Calculations on angelellite (Fe4O3(AsO4)2) (600 K) with r²SCAN+U yield a frequency below which heat is carried (50%) of 67 cm-1 and a frequency below which heat is carried (90%) of 196 cm-1.
Calculations on Sr2Ag(BO3)2 [C2/m] (at 300 K) with r2SCAN yield a frequency below which heat is carried (50%) of 63 cm-1 and a frequency below which heat is carried (90%) of 284 cm-1.
With r²SCAN+U, we obtain for HfV2O6 [C2/m] (600 K) a frequency below which heat is carried (50%) of 61 cm-1 and a frequency below which heat is carried (90%) of 547 cm-1.
Calculations on MgBeTe2 [I-42d] (at 300 K) with r²SCAN+rVV10 yield a frequency below which heat is carried (50%) of 48 cm-1 and a frequency below which heat is carried (90%) of 97 cm-1.
Calculations on Ca3BN3 [P63/m] (600 K) with r2SCAN yield a frequency below which heat is carried (50%) of 87 cm-1 and a frequency below which heat is carried (90%) of 245 cm-1.
Calculations on RbCrCl3 [P-1] (300 K) with r²SCAN+U+rVV10 yield a frequency below which heat is carried (50%) of 33 cm-1 and a frequency below which heat is carried (90%) of 129 cm-1.
Calculations on Cu4ZrTe4 [I-42m] (600 K) with r²SCAN+rVV10 yield a frequency below which heat is carried (50%) of 32 cm-1 and a frequency below which heat is carried (90%) of 66 cm-1.
Calculations on SrLa2HfO6 [R3] (300 K) with r2SCAN yield a frequency below which heat is carried (50%) of 45 cm-1 and a frequency below which heat is carried (90%) of 126 cm-1.
With r²SCAN+U+rVV10, we obtain for vanadyl hydroxide (VO(OH)2) [C2/c] (300 K) a frequency below which heat is carried (50%) of 107 cm-1 and a frequency below which heat is carried (90%) of 291 cm-1.
Calculations on CaHBr [P4/nmm] (at 300 K) with r²SCAN+rVV10 yield a frequency below which heat is carried (50%) of 63 cm-1 and a frequency below which heat is carried (90%) of 157 cm-1.
Calculations on ruthenium(IV) oxide (RuO2) [P42/mnm] (600 K) with r2SCAN yield a frequency below which heat is carried (50%) of 103 cm-1 and a frequency below which heat is carried (90%) of 254 cm-1.
Calculations on barium zincate (BaZnO2) [Pnma] (300 K) with r2SCAN yield a frequency below which heat is carried (50%) of 50 cm-1 and a frequency below which heat is carried (90%) of 117 cm-1.
Calculations on Cu2CdSiSe4 [Pmn21] (at 300 K) with r2SCAN yield a frequency below which heat is carried (50%) of 27 cm-1 and a frequency below which heat is carried (90%) of 53 cm-1.
With r2SCAN, we obtain for Ga4SnO8 [C2/m] (600 K) a frequency below which heat is carried (50%) of 77 cm-1 and a frequency below which heat is carried (90%) of 220 cm-1.
With r²SCAN+rVV10, we obtain for ZrTeSeS [P21/m] (300 K) a frequency below which heat is carried (50%) of 40 cm-1 and a frequency below which heat is carried (90%) of 98 cm-1.
Calculations on D022 Pd3In (600 K) with r2SCAN yield a frequency below which heat is carried (50%) of 85 cm-1 and a frequency below which heat is carried (90%) of 148 cm-1.